Within DFT-r2SCAN, W on In's site next to interstitial O in InGaZnO4 (P2/m) (Ga and Zn ordered in rows, charge +3, on the In site with 6 O at 2.17 to 2.23 Å and the O site with 1 Ga at 1.94 Å and 3 In at 2.21 to 2.23 Å, atom: In with 7 O at 2.13 to 2.63 Å, 3.4 Å from the defect) is found to have a ground-state Bader charge of In of 1.95 e and an In Bader charge variation ΔQ with respect to the perfect lattice of 0.01 e.